First-principles data

PBEsol gives trigonal Tl2MnF6 [P-3m1, trigonal] (remark: without LO-TO splitting) a highest optical phonon frequency at Γ of 580 1/cm. PET-OMAD-S+D3(BJ) (machine-learned potential) predicts that triclinic C20H10N2 [P-1, triclinic] (at 1.5 GPa) (remark: without LO-TO splitting) has a highest optical phonon frequency at Γ of 3129 1/cm.